Simulation summary

formula & space group & system & method & remark & specific surface energy [J m⁻²] & experimental value \\
\hline
orthorhombic Zr2CoSi & Pmc2_1, No. 26 & (010)-oriented surface, 15.9 Å thin film & MS-PBEl & doubtful: it includes the strain energy of another functional's geometry & 2.04 & - \\
tetragonal CrNi5 & P4/mmm, No. 123 & (110)-oriented surface, 8.6 Å thin film & MEAM (force field) & - & 1.92 & - \\
tetragonal NdCuAl3 & I4mm, No. 107 & (100)-oriented surface, 4.2 Å thin film & PBEsol & - & 1.43 & - \\
tetragonal MgIn2Se4 (magnesium indium selenide) & I-42m, No. 121 & (101)-oriented surface, 10.3 Å thin film & PBEsol & - & 0.49 & - \\
monoclinic MgCdSSe & Pm, No. 6 & (010)-oriented surface, 6.2 Å thin film & PBEsol & - & 0.50 & - \\
tetragonal Pd5CuIn4 & P4/mmm, No. 123 & (110)-oriented surface, 6.8 Å thin film & PBEsol & - & 1.03 & - \\
cubic AcOH & F-43m, No. 216 & (110)-oriented surface, 4.1 Å thin film & PBEsol & - & 0.69 & - \\
rhombohedral Ti2Ni3Cu3 & R32, No. 155 & (10-10)-oriented surface, 7.8 Å thin film & HSE06 & doubtful: it includes the strain energy of another functional's geometry & 2.12 & - \\
La3Al3Si & Imm2 & (010) surface, 11.0 Å film & HSE06 & doubtful: it includes the strain energy of another functional's geometry & 1.18 & - \\
MgPd2As & Pnma & (001) surface, 5.6 Å film & PBEsol & - & 1.12 & - \\
triclinic Sn2HgBi2 & P-1, No. 2 & (100)-oriented surface, 17.6 Å thin film & HSE06 & doubtful: it includes the strain energy of another functional's geometry & 0.36 & - \\
triclinic BaI4 & P-1, No. 2 & (100)-oriented surface, 11.5 Å thin film & r2SCAN & - & 0.15 & - \\
Co2AuCuSn4 & P-3m1 & (10-10) surface, 10.5 Å film & optB88-vdW & doubtful: it includes the strain energy of another functional's geometry & 1.00 & - \\
VMo2B2 & P4/mbm & (101) surface, 5.5 Å film & PET-OMAD-S (machine-learned potential) & - & 3.70 & - \\
tetragonal CdO (cadmium oxide) & I4/mcm, No. 140 & (110)-oriented surface, 10.8 Å thin film & OFR2 & doubtful: it includes the strain energy of another functional's geometry & 0.69 & CdO (Fm-3m): mean surface energy 0.5 J/m² (rough surface enthalpy from heat of dissolution of powder, heat of solution calorimetry) \\
orthorhombic ZnSnO3 (zinc metastannate) & Pnc2, No. 30 & (010)-oriented surface, 11.7 Å thin film & r2SCAN & - & 1.33 & - \\